First-principles data

formula; system; functional; remark; result
β-Si3N4(0001) with 6.0 OH and 6.0 NH per nm²; reaction O-H* + Hf(NMe2)4 → O-Hf(NMe2)3* + HNMe2 (Hf(NMe2)4 = tetrakis(dimethylamido)hafnium), 1.50 nm² cell, gas at 10 Pa; transition-state theory on r2SCAN+rVV10; "this method missed its lab check on sticking probabilities; a lower path may exist; the slab has a lower form"; "common logarithm of the net per-site reaction rate in s⁻¹ at 150 °C, competition from other reactions ignored 4.1; common logarithm of the net per-site reaction rate in s⁻¹ at 250 °C, competition from other reactions ignored 4.1; common logarithm of the net per-site reaction rate in s⁻¹ at 350 °C, competition from other reactions ignored 4.0; common logarithm of the net per-site reaction rate in s⁻¹ at 450 °C, competition from other reactions ignored 3.5"
amorphous SiO2 with 4.1×10¹⁴ OH/cm²; "reaction O-H* + MoF6 → O-MoF5* + HF at a full inhibitor layer of acetic acid (bound by AcOH + OH* → C2H3O2* + H2O; 3.4 per nm²), less one molecule per cell,, 1.45 nm² supercell, gas pressure 10 Pa"; transition-state theory on optB88-vdW//r2SCAN+rVV10; "not checked against measurements; one patch of a glass that a learned potential made; the slab has a lower form; with estimated vibrations"; "common logarithm of the net per-site reaction rate in s⁻¹ at 250 °C, competition from other reactions ignored -4.2; common logarithm of the net per-site reaction rate in s⁻¹ at 400 °C, competition from other reactions ignored -3.2; common logarithm of the net per-site reaction rate in s⁻¹ at 550 °C, competition from other reactions ignored -2.6"